DFT results

Formula	System	Method	Remark	Result
bare TiN(100)	WOCl4 adsorbed on a full inhibitor layer of butanethiol (bound by BuSH → C4H9S* + ½ H2; 5.6 per nm²), less one molecule per cell,, 1.78 nm² cell, gas at 10 Pa	transition-state theory on optB88-vdW//r2SCAN+rVV10	not checked against measurements; it binds more strongly between the inhibitors; rates may be too high at low temperature; the adsorbed precursor is ionized, so this holds only at about one per cell; the reference layer relaxed to a lower form; with estimated vibrations	log10 of the equilibrium fractional coverage by the intact molecule at 400 °C, ignoring reactions -5.9
amorphous HfO2 surface with 6.7 F atoms per nm²	reaction [C2H6N]* + MoCl5 → Cl* + [C2H6N]MoCl4 at a full inhibitor layer of (dimethylamino)trimethylsilane (bound by SiMe3(NMe2) + F* → C2H6N* + SiC3H9F; 2.5 per nm²), surface cell area 1.19 nm²	optB88-vdW//r2SCAN+rVV10	not checked against measurements; in the adsorbed product the ligand only bridges to the surface; one patch of a glass that a learned potential made; other bonds change too; the slab has a lower form	adsorbed-product state energy with respect to the isolated reactants -1.74 eV
bare Ru(0001)	H2O adsorbed on a full inhibitor layer of butyl(dimethylamino)dimethylsilane (bound by SiMe2(nBu)(NMe2) → SiC8H20N* + ½ H2; 1.9 per nm²), 1.57 nm² cell, gas at 10 Pa	transition-state theory on rev-vdW-DF2//r2SCAN+rVV10	r2SCAN+rVV10 missed its lab check on layers' densities and losses	log10 of the equilibrium fractional coverage by the intact molecule at 250 °C, ignoring reactions -9.1
clean (110) surface of molybdenum	bis(cyclopentadienyl)dihydridomolybdenum adsorbed on a full inhibitor layer of acetic acid (bound by AcOH → C2H3O* + O* + ½ H2; 3.9 per nm²), surface cell area 1.54 nm²	r2SCAN+rVV10	-	nearest-neighbor distance from the molecule's H to surface Mo 3.18 Å; height of the precursor Mo atom above the topmost heavy atom of the undisturbed layer 2.4 Å; q_Bader of the adsorbed molecule 0.10 e
clean (110) surface of tungsten	inhibitor layer of 1,2-ethanedithiol (bound by ethanedithiol → C2H5S2* + ½ H2), surface cell area 1.48 nm²	rev-vdW-DF2//r2SCAN+rVV10	r2SCAN+rVV10 missed its lab check on layers' densities and losses	ΔE_rxn per added molecule, 0 → 0.7 nm⁻² -3.56 eV
clean (111) surface of copper	reaction CoCp(CO)2 → C7H4CoO2* + H* (by C-H scission; CoCp(CO)2 = dicarbonyl(cyclopentadienyl)cobalt), cell footprint 0.88 nm², gas pressure set to 10 Pa	transition-state theory on r2SCAN+rVV10	this method missed its lab check on sticking probabilities	log10 of the rate constant of the reverse reaction in s⁻¹ at 250 °C 3.8; log10 of the reaction probability at 250 °C -2.7
amorphous SiO2 with 4.1 OH per nm²	reaction O-[C3H9Si]* + ZrCp(NMe2)3 → O-Zr(C5H5)(NMe2)2* + [C3H9Si]NMe2 (ZrCp(NMe2)3 = (cyclopentadienyl)tris(dimethylamido)zirconium) at a full inhibitor layer of (dimethylamino)trimethylsilane (bound by SiMe3(NMe2) + H* → SiC3H9* + C2H7N; 2.8 per nm²), less one molecule per cell,, 1.45 nm² cell	HSE06-D3(BJ)//r2SCAN+rVV10	not checked against measurements; a spectator ligand has slipped on or left its metal; one patch of a glass that a learned potential made; the slab has a lower form	adsorbed-product state energy with respect to the isolated reactants 0.21 eV